Calculations on tungsten on the germanium site in zinc blende GeSi (modeled as ordered, charge state q = -2, no phonon scattering by electrons or holes) with PBEsol (partly with r2SCAN force constants) + T-matrix and Boltzmann transport (remark: the same calculation in r2SCAN missed its lab check on dopants that give free carriers; from a small supercell, whose images affect the defect strongly; the real, disordered material conducts heat much less well) yield a defect concentration nd that lowers κL by 10% at room temperature of 1.7e+18 per cm³ and a defect concentration nd that lowers κL by 50% at room temperature of 3.7e+19 per cm³. With DFT (r2SCAN), we obtain for bulk InSb (F-43m) in which 3.12% of the indium sites are occupied by magnesium (impurity density 4.5×10²⁰ cm⁻³) (periodically repeated neutral impurity, at the pure host's r2SCAN+rVV10 lattice constants, SOC not included) (remark: not checked against measurements) a hole Fermi energy measured down from the top of the valence band of 0.193 eV and an E_CBM − EF of 0.362 eV.